Q: What does r2SCAN give for TiWC2 (10-10) (P63/mmc) (remark: on (10−10), next to C and W)?
A: The energy barrier for dissociating gaseous N2 on the surface (r²SCAN) is 0.35 eV, the Ea(N2* dissociation, r2SCAN) is 1.50 eV, the energy of the N2 dissociation transition state with the r2SCAN functional is 0.35 eV and the DFT-r2SCAN energy of side-by-side N2 dissociation products is -1.77 eV.